Within transition-state theory on rev-vdW-DF2//r2SCAN+rVV10 (no better than guessing on published processes), the initial uptake of tricarbonyl(trimethylenemethane)ruthenium after the inhibitor methanethiol (100 Pa; a layer with a one-molecule gap in each cell wherever it stays) on clean TiN(100) slab versus an a-Si3N4 slab with mixed termination (4.3 NH2 + 4.3 NH per nm²) (precursor partial pressure 10 Pa) (remark: this method missed its lab check on sticking probabilities; first steps on ideal surfaces, not a film's selectivity; one patch of a glass that a learned potential made; the limits are for a further step that takes 1 s or no time; the slab has a lower form; this approach missed its lab check on selectivity; uptake on TiN(100) is rough) is found to have a lower-bound estimate of the decadic logarithm of the uptake-rate ratio of TiN(100) to Si3N4 at 150 °C of -16.4, a lower-bound estimate of the decadic logarithm of the uptake-rate ratio of TiN(100) to Si3N4 at 250 °C of -13.6, a lower-bound estimate of the decadic logarithm of the uptake-rate ratio of TiN(100) to Si3N4 at 350 °C of -11.7, an upper bound of the log10 uptake-rate ratio of TiN(100) to Si3N4 at 150 °C of -11.2, an upper bound of the log10 uptake-rate ratio of TiN(100) to Si3N4 at 250 °C of -8.1 and an upper bound of the log10 uptake-rate ratio of TiN(100) to Si3N4 at 350 °C of -7.1.